Computed values

## Si-H bond cleavage in Si(SiH3)(SnH3)(OH)-H (SiGeSn cluster model) by aqueous HF2⁻, 3 further explicit waters, etchant at 1 mol/L, associative path
r2SCAN-D4/SMD//B3LYP-D4 results
remark: this method missed its lab check
Gibbs energy of activation at 25 °C taken as the largest increase from the reactants or any preceding minimum: 51.3 kJ mol⁻¹
log10 of the reaction rate per bond in 1/s from the Eyring equation at 25 °C with 1 M etchant: 3.8

## the aqueous oxidation of the Ge-Ge bond of Ge(GeH3)2(OH)-GeH3 (a cluster model of germanium) by ClO⁻, 3 further explicit waters, etchant at 1 mol/L, an alternative to the lowest path found, multistep oxidation
PBE0-D3(BJ)/SMD//B3LYP-D4 results
remark: this method missed its lab check; rough, as a constrained structure stands in for a saddle; only the oxidant's O transfer was searched, and its Cl transfer may be much faster; ωB97M-V's barriers for Ge and SiGe are far above those from measured etch rates
Gibbs energy of activation at 25 °C taken as the largest increase from the reactants or any preceding minimum: 85.2 kJ mol⁻¹

## P–O bond cleavage in PO(OH)2-OPO(OH)2 (a cluster model of phosphosilicate glass) by HF in aqueous solution, 3 further explicit waters, etchant at 1 mol/L, an alternative to the lowest path found, associative path
r2SCAN-D4/SMD//B3LYP-D4 results
remark: this method missed its lab check; rough, as a constrained structure stands in for a saddle
Gibbs energy of activation at 25 °C taken as the largest increase from the reactants or any preceding minimum: 97.4 kJ mol⁻¹

## aqueous Si-N bond-breaking etch reaction between two HF molecules and the Si(NH2)(OH)2-NH2 cluster model of SiN_x, 3 further explicit waters, etchant at 1 mol/L, its parts already together, associative path
DLPNO-CCSD(T)/CBS//B3LYP-D4 plus ωB97M-V/SMD solvation results
remark: this method missed its lab check; ωB97M-V's Si-N barriers are far below those from measured etch rates
Gibbs energy of activation at 25 °C taken as the largest increase from the reactants or any preceding minimum: 40.4 kJ mol⁻¹
log10 of the pseudo-first-order Eyring rate constant per bond in s⁻¹ at 25 °C and 1 mol/L preassociated etchant: 5.7